According to r²SCAN+rVV10, a surface Ru atom (bonded to H and 9 Ru; level with the adsorbate-free surface's top heavy atom) beside intact adsorbed SiH2(NEt2)2 on clean Ru(0001) (surface coverage 0.63 nm⁻²) (remark: at best metastable, as a reacted form is lower) has a Ru–H bond length of 1.97 angstrom, a length of the shortest ruthenium–ruthenium bond of 2.58 angstrom and a largest bonded Ru–Ru distance of 2.73 angstrom.